| Crystal | Symmetry | System | Functional | Result |
|---|---|---|---|---|
| fcc calcium metal | Fm-3m | - | WC | density of states N(E) averaged over approximately E<sub>F</sub> ± 0.2 eV 1.285 states/eV per atom; avg. Fermi velocity v<sub>F</sub> 3.601 10⁵ m/s |
| MoReS<sub>4</sub> | C2/m | 2D sheet, thickness 1 layer | PBE+D3(BJ) | cleavage energy E<sub>cl</sub> 0.6 J/m^2 |
| C<sub>6</sub>Si<sub>5</sub>Zr | R3 | nitrogen at the carbon position (N<sub>C</sub>) (site 4 of 4), 16.7% N doping | DFT (PBE) | unit cell dimension a 5.565 Å; length of lattice vector c 15.16 Å; average distance from the dopant site to its 4 nearest neighbors 2.041 Å; per-atom volume change ΔV/V<sub>0</sub> -0.340 % |
| ordered InTe<sub>0.5</sub>S<sub>0.5</sub> | Pmn2<sub>1</sub> | (110) surface, thickness t = 7.8 Å | HSE06@PBE | calculated E<sub>g</sub> 1.3 eV |
| Nb3Co3Ni5 | Cm | - | MACE-MPA-0 (machine-learned potential) | VRH shear modulus G 97.12 GPa; aggregate Young's modulus Y (VRH) 254.5 GPa; Γ-point frequency of the computational cell's topmost phonon branch 240.1 cm-1; excess enthalpy over a mechanical mixture of C2/m Nb<sub>3</sub>Co<sub>8</sub> and C2/m Nb<sub>3</sub>Ni<sub>8</sub> -3.210 meV/atom |
| Hf2Au | I4/mmm | V substituting for Hf, under -0.75% of biaxial strain in the (001) plane, 1 in 18 | DFT (PBEsol) | density of states N(E) averaged over approximately E<sub>F</sub> ± 0.4 eV 0.567 states/eV per atom |
| Cu<sub>4</sub>Ni | R-3m | - | EAM (force field) | C<sub>44</sub> 46.08 GPa; Poisson's ratio ν<sub>H</sub> in the Hill approximation 0.331; aggregate compressional wave velocity V<sub>P</sub> 4.960 km/s; S-wave velocity of the polycrystalline material 2.491 km/s; θ<sub>D</sub> from elastic constants 366.5 K |
| ZnCd3S4 | P-43m | neutral Cd interstitial, 32-atom cell | DFT (PBEsol) | calculated largest energy gap near the Fermi level 0.919 eV; calculated energy gap between occupied and unoccupied states 0.919 eV |